{"formula": "yttrium iodide", "case": "nanosheet", "xc": "DFT-r2SCAN", "ionization potential [eV]": 6.91}
{"formula": "CsCl-type LaAg (110) surface", "sg": "Pm-3m, No. 221", "case": "13.3 Å thin film", "xc": "r2SCAN+SOC", "surface energy [J/m2]": 0.82}
{"formula": "Cu2FeSiSe4", "sg": "Fmm2, No. 42", "case": "V_{Si}^0, 32-atom supercell", "xc": "DFT-PBEsol", "mean outward shift of the defect site's first shell of neighbours [Å]": -0.049, "largest shift of a host atom [Å]": 0.115}
{"formula": "IrCo4 (101) surface", "sg": "I4/m, No. 87", "case": "8.9 Å thin film", "xc": "DFT-PBEsol", "magnetic moment [μB/atom]": 1.43}
{"formula": "Ti4Co3IrAs4", "sg": "P-43m, No. 215", "xc": "DFT-PBEsol", "electron effective mass [m_e]": 2.11}
{"formula": "InCrS3", "sg": "Cmc21, No. 36", "xc": "PBEsol+DMFT", "theoretical band gap [eV]": 1.28}
{"formula": "ZrFeNiSi2", "sg": "I-4m2, No. 119", "xc": "DFT-r2SCAN", "bulk modulus [GPa]": 193}
{"formula": "LaBi2Sb2 (110) surface", "sg": "Cmcm, No. 63", "case": "8.8 Å thin film", "xc": "optPBE-vdW", "remark": "doubtful: it includes the strain energy of another functional's geometry", "surface energy [J/m2]": 0.57}